Calculated properties

With DFT-LDA, we obtain for magnesium metagermanate in P4mm (remark: doubtful: it includes the strain energy of another functional's geometry) a formation energy of -2.18 eV/atom. Measurements on MgGeO3 (phase not stated) find a formation enthalpy of -1208.3 kJ/mol (298 K).

With r²SCAN, we obtain for InGa5P6 (indium gallium phosphide) in Pmm2 (remark: doubtful: it includes the strain energy of another functional's geometry) a formation energy of -0.47 eV/atom.

Calculations on the Mo-Ru compound Mo2Ru in I4/mmm with r²SCAN yield a formation energy of 0.22 eV/atom.

Calculations on WTiZrHfS8 in P2/m with rev-vdW-DF2 yield a formation energy of -1.34 eV/atom.

With N12, we obtain for MnCd3S2Se2 in R-3m (remark: doubtful: it includes the strain energy of another functional's geometry) a formation energy of -0.31 eV/atom.

Calculations on CuSr2O2ClBr in I4mm with r²SCAN yield a formation energy of -2.32 eV/atom.

Calculations on Hf2Nb2B3 (hafnium niobium boride) in C2/m with PET-MAD-S 1.6 (machine-learned potential) yield a formation energy of -0.49 eV/atom.

Calculations on the Y-Sc-Pt compound YScPt2 in P4/mmm with PET-OMAD-S (machine-learned potential) yield a formation energy of -1.18 eV/atom.